First-principles data

| crystal | symmetry | method | result |
|---|---|---|---|
| Mg3Pd | P63cm, No. 185 | DFT (r2SCAN) | average Bader charge of Mg 1.41 e; average Bader charge of Pd -4.23 e |
| Ba2AuGa3 | Fmmm, No. 69 | DFT (r2SCAN) | average Bader charge of Ba 1.26 e; average Bader charge of Au -1.09 e; average Bader charge of Ga -0.48 e |
| LiGaThCl6 | P-31c, No. 163 | r2SCAN+rVV10 | average Bader charge of Li 0.92 e; average Bader charge of Ga 0.79 e; average Bader charge of Th 2.62 e; average Bader charge of Cl -0.72 e |
| Sr3US7 | Imm2 | r2SCAN+rVV10 | average Bader charge of Sr 1.54 e; average Bader charge of U 2.13 e; average Bader charge of S -0.96 e |
| ScIrIn | P-62m, No. 189 | DFT (r2SCAN) | average Bader charge of Sc 1.59 e; average Bader charge of Ir -1.74 e; average Bader charge of In 0.15 e |
| Sc2Mg3 | P4/mmm, No. 123 | DFT (r2SCAN) | average Bader charge of Sc 0.88 e; average Bader charge of Mg -0.58 e |
| K2Ti3Cl9 | P-1, No. 2 | r2SCAN+U+rVV10 | average Bader charge of K 0.87 e; average Bader charge of Ti 1.57 e; average Bader charge of Cl -0.72 e |
| Ca2NiSn3 | Cm | DFT (r2SCAN) | average Bader charge of Ca 1.35 e; average Bader charge of Ni -0.72 e; average Bader charge of Sn -0.66 e |
| La3Zn11 | Immm, No. 71 | DFT (r2SCAN) | average Bader charge of La 1.37 e; average Bader charge of Zn -0.37 e |
| C18H8CuF4N2O4 | P-1, No. 2 | r2SCAN+rVV10 | average Bader charge of N -1.31 e; average Bader charge of H 0.11 e; average Bader charge of Cu 1.20 e; average Bader charge of C 0.45 e; average Bader charge of O -1.23 e; average Bader charge of F -0.68 e |
| Sc3Ni2Ag3 | P-62m | DFT (r2SCAN) | average Bader charge of Sc 1.55 e; average Bader charge of Ni -1.22 e; average Bader charge of Ag -0.74 e |
| La2Rh4BiAs3 | P-4m2, No. 115 | DFT (r2SCAN) | average Bader charge of La 1.58 e; average Bader charge of Rh -0.57 e; average Bader charge of Bi 0.29 e; average Bader charge of As -0.39 e |